At the rVV10 level, a sheet of Ti2SiAsTe2 in P-4m2 (2 layers) (remark: doubtful) shows a work function of 4.84 eV.
At the r2SCAN level, the neutral point defect Va_Si in Ta₂RuSi₂ in C2/m, no. 12 (30-atom cell, μi = μi(pure element)) shows an energy of formation of 3.24 eV.
At the r2SCAN level, Ra₂BiSb₃O₁₂ in C2, no. 5 shows a Bi–neighbour distance averaged over the 6 closest atoms of 2.113 Å and a Sb–neighbour distance averaged over the 6 closest atoms of 2.002 Å.
According to MS1, SrNb₇O₉ in P4/mmm, no. 123 has an electronic DOS in a window of about ±0.4 eV centered on the Fermi energy of 0.253 states/eV per atom.